DFT results

| crystal | space group | case | method | remark | result |
|---|---|---|---|---|---|
| YRhZn | - | (10-10) film, about 12 Å thick (on the ordered crystal's own axes), with Co for the outermost Rh | optB88-vdW | - | density of states within about 0.2 eV of the Fermi level 0.485 states/eV per atom |
| Ba4PdSeI2 | P2/m | neutral Ba vacancy (next to 3 I, 1 Pd and 2 Se), 32-atom cell | HSE06 | - | density of states within about 0.4 eV of the Fermi level 0.480 states/eV per atom |
| orthorhombic Zn3TeSe2 | I212121 | - | r2SCAN | doubtful | hole mass (harmonic mean over directions) 0.404 m_e |
| HgAsP | R3m | (11-20) surface, 8.7 Å film | HSE06 | doubtful: it includes the strain energy of another functional's geometry | surface energy 0.5 J/m² |
| cubic VIrCuGa(110) surface | F-43m | 6.3 Å thin film | PBEsol | - | work function 4.8 eV |
| TaNb2Ge6 | C222 | Sn substituting for Ta, 1 in 4 | PBEsol | - | substitution energy 3.7 eV |
| orthorhombic Ca5Au2Sn | Fmmm | neutral Sn_{Ca} (site 1 of 3), 32-atom supercell | PBEsol | - | density of states within about 0.4 eV of the Fermi level 0.644 states/eV per atom |
| trigonal Pd3AgCu2 | P-3m1 | - | EAM (force field) | - | lowest optical phonon at the zone centre (negative if imaginary) 42.91 cm⁻¹ |